DFT results

With hybrid DFT (HSE06), we obtain for KPO3 [Pnma] a calculated minimum direct band gap of 6.80 eV.
Calculations on Mg5HgO6 [C2/m] with hybrid DFT (HSE06) yield a calculated minimum direct band gap of 3.44 eV.
Calculations on dolomite-type BaSn(BO3)2 with hybrid DFT (HSE06) yield a calculated minimum direct band gap of 5.99 eV.
With r²SCAN+rVV10, we obtain for K2MgSnS4 [C2] (no spin) a calculated minimum direct band gap of 2.98 eV.
With hybrid DFT (HSE06), we obtain for zircon-type YAsO4 [I41/amd] a calculated minimum direct band gap of 6.10 eV and a calculated band gap including spin-orbit coupling of 6.10 eV.
Calculations on K2CoO2 [P21/c] with hybrid DFT (HSE06) yield a calculated minimum direct band gap of 3.64 eV.
With hybrid DFT (HSE06), we obtain for ZrSnF6 [P2/c] a calculated minimum direct band gap of 5.06 eV and a calculated band gap including spin-orbit coupling of 5.02 eV.
Calculations on Ca4As2Te [I-42d] with hybrid DFT (HSE06) yield a calculated minimum direct band gap of 2.36 eV and a calculated band gap including spin-orbit coupling of 2.13 eV.
With hybrid DFT (HSE06), we obtain for CdAl4As4Se [R3m] a calculated minimum direct band gap of 2.42 eV and a calculated band gap including spin-orbit coupling of 2.12 eV.
With hybrid DFT (HSE06), we obtain for BeCN2 [I-4m2] a calculated minimum direct band gap of 5.52 eV.
Calculations on Ag2MgSiS4 [Pc] with hybrid DFT (HSE06) yield a calculated minimum direct band gap of 3.25 eV, a calculated band gap including spin-orbit coupling of 3.12 eV, a ρ_calc of 3.75 g cm⁻³ and a decomposition energy (negative if stable) of -13 meV atom⁻¹.
With DFT (r2SCAN), we obtain for Ba5Ge2N6 [P212121] a calculated minimum direct band gap of 2.10 eV.